With PBE+D3, we obtain for Ga4AlAs5 (#44) (under uniaxial strain of -0.75% in the [100] direction) an orientationally averaged effective hole mass (harmonic average) of 0.097 mₑ.
With WC, we obtain for CdZnHf2O6 (#146) (remark: doubtful) an orientationally averaged effective hole mass (harmonic average) of 1.402 mₑ.